Computed values

## one Sc atom on free-standing nanoporous graphene with a pore made by removing one carbon hexagon, its 6 rim atoms replaced by O
RPBE on r2SCAN+rVV10 geometries results
remark: the same calculation in r2SCAN+rVV10 missed its lab check
binding energy (at its deepest site, against the free atom, positive if bound): 1.22 eV
energy relative to an adatom on the pristine sheet (at its deepest site): -0.36 eV

## 1T-ZrS₂ monolayer, free-standing, with one top-side S point vacancy and one Rh atom, at the top of the penetration barrier
r2SCAN+rVV10 results
height above the sheet's mid-plane: 0.17 Å
Bader charge of Rh: -0.38 e
shortest Rh-Zr distance: 2.50 Å
shortest Rh-S distance: 2.62 Å
deformation energy of the sheet: 0.40 eV

## NH₃ adlayer on the Si-terminated CoSi₂(111) surface, slab cell with a surface area of 1.12 nm²
r2SCAN+rVV10//rev-vdW-DF2 results
remark: not checked against measurements; at best metastable in rev-vdW-DF2
mean adsorption energy per adsorbate (negative if bound) (5.4 per nm²): -0.38 eV

## monoclinic hafnia, Coᵢ, total magnetic moment 1 μB for q = 0 and 0 μB for q = -1
r2SCAN results
mass-weighted displacement ΔQ between the charge states (0/-1): 2.71 amu^½ Å
largest displacement of an atom between the charge states (0/-1): 0.15 Å

## gas-phase dissociative electron attachment e⁻ + GeCl2(OMe) → GeCl2 + OCH3⁻
r2SCAN-D4//ωB97X-D3(BJ) results
remark: not checked against measurements
thermochemical threshold energy at 0 K: 0.31 eV

## VSi2 (P6222), randomly placed Si atoms on V sites, 3.2 per 100 lattice sites, or 10% of the V sites, atoms at rest, averaged over directions
PBEsol + Kubo-Greenwood results
remark: not checked against measurements; the host has few or slow carriers, so it may be off severalfold
residual resistivity: 150 μΩ cm
residual resistivity per defect concentration: 47 μΩ cm per % of sites

## Si(110) surface with all other sites capped by H, band of the bend of SiH bonded to Ge and two Si (2 modes per cell) at the reacting site before the step Si2H6(g) → Si2H5* + H* (at two bonded surface atoms (bare Ge and bare Ge)), 1.3 nm² per periodic cell
rev-vdW-DF2 results
harmonic wavenumber (intensity-weighted mean): 595 cm-1

## cubic NaCl (table salt) (No. 225), cleavage along the (100) plane, sodium and chlorine in the top layer of each fracture surface, split between planes spaced 2.80 Å apart
r2SCAN+rVV10 on r2SCAN geometries results
remark: not checked against measurements
relaxed work of separation (both faces together, in the 1×1 cell): 0.564 J/m²
rigid work of separation (both faces together, unrelaxed): 0.576 J/m²
peak traction (in rigid separation, estimated at r2SCAN's peak opening): 4.10 GPa

## AlN (aluminum nitride), Nᵢ-Hᵢ complex, charge -1, spin 1/2, about Cs symmetry, nucleus: Al with 4 N at 1.78 to 1.89 Å, 3.33 Å from the atom with the most spin
PBEsol on HSE06 geometries results
remark: this charge is never the stable one
quadrupole coupling eQVzz/h of ²⁷Al: 7.64 MHz
net spin on the atom (in its Voronoi cell): 0.005 electrons

## gas-phase reaction [CaCl2]2 → 2 CaCl2
a collision-limit estimate on CCSD(T)//PBE0-D3(BJ) results
remark: not checked against measurements
log10 of an upper bound on the high-pressure rate constant in s⁻¹ (200 °C): -6.7
log10 of an upper bound on the high-pressure rate constant in s⁻¹ (300 °C): -2.6
log10 of an upper bound on the high-pressure rate constant in s⁻¹ (400 °C): 0.3

## bare Mo(110), reaction Mo(CO)6 → Mo(CO)5* + CO* at a full inhibitor layer of 2,2,6,6-tetramethyl-3,5-heptanedione (enol) (bound by Hthd → C11H19O2* + ½ H2; 1.3 per nm²), less one molecule per cell,, 1.54 nm² cell, gas at 10 Pa
transition-state theory on r2SCAN+rVV10 results
remark: not checked against measurements; from a constrained structure, not a true saddle; with estimated vibrations
log10 of the prefactor of the reaction from the adsorbed state in s⁻¹ (250 °C): 13.1
log10 of the rate constant of the reaction from the adsorbed state in s⁻¹ (250 °C): 12.3

## SiH₃(NiPr₂) precursor or reactant on a dried a-SiO₂ film surface with strained, exposed Si and 1.4 free OH/nm², coverage 0.69 per nm², reacted: split into SiC6H16N (on O) and H (on Si), 1 Si-H bond opened
HSE06-D3//r2SCAN+rVV10 results
remark: the same calculation in r2SCAN+rVV10 missed its lab check; one small patch, and a learned potential made the glass; the surface is metastable, as it has a lower form; other products may be lower
reactive adsorption energy from the gas (negative if exothermic): -3.55 eV

## reduced-density amorphous InGaZnO₄ (ρ = 5.53 g cm⁻³), H atom (of a hydroxyl; nearest O at 0.966 and 2.43 Å; its O has Zn at 1.96 Å (which has 4 O), Zn at 2.10 Å (4 O), Zn at 2.20 Å (5 O)) at interstitial H (charge -1; as a hydroxyl; nearest metals Zn at 2.5 Å, Zn at 2.5 Å, Zn at 2.7 Å, Zn at 3.2 Å and Zn at 3.6 Å)
r2SCAN results
remark: such values missed their lab check, which had only other elements; a learned potential made the glass; it may ionize in a larger cell; metals trap two of the electrons, and in HSE06 such forms are almost never as stable as charge +1; includes a lasting rearrangement of the glass
quadrupole coupling C_Q of ²H: 0.304 MHz
field-gradient asymmetry η: 0.01

## gaseous SiCl2BrI, name: bromodichloroiodosilane
r2SCAN-D4//ωB97X-D3(BJ) results
remark: this method's mean absolute error is over its lab check's limit
vertical ionization energy: 9.72 eV

## the reaction AlH3(N(CH3)3)* → AlH2(N(CH3)3)* + H* on Al-terminated RuAl(100) precovered with 22.3 Ru per nm², 1.07 nm² cell
rev-vdW-DF2 results
remark: this method missed its lab check on clean surfaces' barriers; a bond is so stretched that an adsorbate may be little more than its pieces; the program warned about an electronic state; a pose with a barely broken bond is lower; an adsorbed state may be short-lived; it may split as it lands; the layer is metastable
activation barrier from the adsorbed reactant: 0.11 eV

## the gas-phase dissociation InMe(iPr) → In(iPr) + CH3
CCSD(T)//ωB97X-D3(BJ) results
remark: not checked against measurements
bond dissociation energy at 0 K: 1.11 eV

## bond scission of adsorbed CH₂CHCC that gives CHCHCC* and H* on ruthenium (10-15)
r2SCAN+rVV10//rev-vdW-DF2 results
remark: the same calculation in rev-vdW-DF2 missed its lab check
activation barrier from the adsorbed reactant: 0.58 eV

## LaAuCd (P-62m), r2SCAN structure
LAK + Boltzmann transport with a constant relaxation time results
remark: the same calculation in r2SCAN missed its lab check on Hall coefficients for a constant mean free path; a component's sign depends on the scattering that is assumed
ordinary weak-field Hall coefficient at 295 K (negative if electron-like) (field along a): 1.15 ×10⁻¹⁰ m³/C
ordinary weak-field Hall coefficient at 295 K (negative if electron-like) (field along c): 7.76 ×10⁻¹⁰ m³/C
ordinary weak-field Hall coefficient at 295 K (negative if electron-like) (averaged over directions): 3.35 ×10⁻¹⁰ m³/C

## single Rh adatom on the Si-terminated (110) surface of B20-RhSi, ideal bulk truncation, energetically most favorable termination
RPBE results
remark: the same calculation in r2SCAN missed its lab check on pure metals' adatoms; uses lower magnetic states in which it wasn't relaxed
migration barrier (along [001]): 0.67 eV
activation energy of diffusion, formation plus migration (along [001], stoichiometric crystal at 300 °C): 1.64 eV
migration barrier counted from the lowest metastable state on its path (along [001]): 0.40 eV

## zinc-blende boron phosphide (No. 216), As_P, uncharged
HSE06 (partly with r2SCAN force constants) + T-matrix and Boltzmann transport results
remark: the same calculation in r2SCAN missed its lab check
lattice thermal conductivity at 300 K (1e17 defects/cm³): 533 W/(m K)
lattice thermal conductivity at 300 K (1e18 defects/cm³): 511 W/(m K)
lattice thermal conductivity at 300 K (1e19 defects/cm³): 406 W/(m K)
lattice thermal conductivity at 300 K (1e20 defects/cm³): 220 W/(m K)
lattice thermal conductivity at 300 K (1e21 defects/cm³): 83.0 W/(m K)

## adsorbed cobalt cluster of 6 atoms on clean TaC(100), lowest-energy structure lying parallel to the surface
r2SCAN+rVV10 results
shortest Co-Co distance within the cluster: 2.36 Å
shortest distance to a surface C atom: 1.86 Å
net Bader charge on the cluster: 0.19 e
net Hirshfeld spin moment on the cluster: 11.0 μB
adhesion energy against the free cluster frozen in this shape (positive if bound): 13.24 eV

## aqueous cleavage of the Si-N bond of Si(NH2)2-NH in the ring Si(NH2)2NH(SiH2NH) (a cluster model of silicon nitride) by HF with H3O⁺, 3 additional explicit water molecules, 1 M preassociated etchant, associative pathway
LC-ωPBE-D3(BJ)/SMD//B3LYP-D4 results
remark: this method missed its lab check; ωB97M-V's Si-N barriers are far below those from measured etch rates
Gibbs energy barrier at 25 °C (largest rise from the reactants or any minimum reached first): 14.7 kJ/mol
log10 of the Eyring rate per bond in s⁻¹ (25 °C, 1 mol/L of preassociated etchant): 10.2

## Si–Si bond oxidation in Si(SiH₃)₂(OH)-SiH₃ (Si cluster model) by aqueous HO₂⁻, explicit solvation by 3 extra waters, 1 molar etchant, oxidation in more than one elementary step
DLPNO-CCSD(T)/CBS//B3LYP-D4 plus ωB97M-V/SMD solvation results
remark: this method missed its lab check
Gibbs energy of the reactant complex relative to the separated reactants (25 °C): -15.7 kJ/mol
Gibbs energy of the first transition state relative to the separated reactants (Si-O forms, 25 °C): 21.6 kJ/mol
Gibbs energy of the intermediate relative to the separated reactants (adduct, 25 °C): 6.5 kJ/mol
Gibbs energy of the second transition state relative to the separated reactants (Si-O forms, Si-Si breaks, O-O breaks and H transfer, 25 °C): 11.3 kJ/mol
Gibbs energy of the product complex relative to the separated reactants (25 °C): -540.6 kJ/mol

## two-atom system of uncharged W and Pt in free space, state: lowest found, energy reference: free atoms
scalar-relativistic PBE0 results
remark: not checked against measurements; lacks spin-orbit coupling, which matters here
interaction energy (1.8 Å apart): 1.562 eV
interaction energy (2 Å apart): -2.370 eV
interaction energy (2.2 Å apart): -3.433 eV

## the aqueous cleavage of the Si-N bond of Si(SiH3)(NH2)2-NHSiH3 (a cluster model of silicon-rich nitride) by water, 3 further explicit waters, in pure water, associative path
ωB97M-V/SMD//B3LYP-D4 results
remark: this method missed its lab check; ωB97M-V's Si-N barriers are far below those from measured etch rates
Gibbs energy barrier at 25 °C (largest rise from the reactants or any minimum reached first): 73.4 kJ/mol
log10 of the Eyring rate per bond in s⁻¹ (25 °C, in pure water): -0.1

## B at the coincidence interface of Ru(0001) with β-Si₃N₄(0001), 1 solute per 1.58 nm², 25:3 surface unit cell match, twist angle 30°, Si₃N₄ strain 2.6% and 2.6%
PBEsol results
remark: the same calculation in r2SCAN missed its lab check; an idealized interface, with no sites tried inside the Si3N4; includes a transfer of charge that parted faces wouldn't have
Rice-Wang change in the work of separation per solute atom (negative if embrittling) (solute on the Si3N4 fracture surface): 1.31 eV

## Ir(111) with an adatom, reaction Ir(hfac)* → Ir(hfac)(g) at the added Ir atom (originally bonded to 3 Ir), 1.59 nm² slab cell
RPBE//r2SCAN+rVV10 results
remark: not checked against measurements
desorption energy of the etch product: 4.08 eV

## electron-induced ion-pair dissociation of gaseous FeF(CO)₃ into CO⁺ and FeF(CO)₂⁻
ωB97M-V//ωB97X-D3(BJ) results
remark: not checked against measurements; a ground state's spin is unsure; spin-contaminated
thermochemical threshold energy at 0 K: 13.28 eV

## rutile titania, Sn_Ti
DD-RSH-CAM results
remark: a charge may not be stable
highest stable charge: 2 e

## freestanding Hf₀.₅Zr₀.₅O₂ membrane with (011) faces and 8 cation layers, derived from the polar oIII polymorph (Pca2_1), clean slab, c as the polar axis, Hf layers alternating with Zr layers, sides named by the initial, as-cut polarization
r2SCAN on r2SCAN+rVV10 geometries results
remark: not checked against measurements
energy of the crystal that it was cut from relative to the bulk monoclinic (P21/c) phase: 54.6 meV per cation

## initially clean NiAl(110) after adsorption of 17.3 Br atoms per nm², reaction Br(g) → Br(surface), 0.92 nm² slab cell
rev-vdW-DF2//r2SCAN+rVV10 results
remark: r2SCAN+rVV10 missed its lab check; a rebuilt layer, which a real surface needn't reach
mean reaction energy (from zero up to this coverage): -2.52 eV

## rutile TiO2 with 1 Mg for Ti and 1 O vacancy in 8 formula units, lowest arrangement found, (110) film at +2% biaxial strain, space group P1, the ideal rutile cell's axes a ≤ b, single domain at 0 K and fixed strain
PBEsol results
remark: the same calculation in r2SCAN+rVV10 missed its lab check; for one orientation of the dopants; the cell is polar, so this may be a frozen ferroelectric's response; undoped rutile TiO2 comes out much too soft
permittivity between fields of ±1 MV/cm (normal to the film): 49.9
polarization induced by 1 MV/cm (normal to the film, in the stiffer sense): 4.25 μC/cm²
energy density stored at 1 MV/cm (normal to the film, in the stiffer sense): 2.10 J/cm³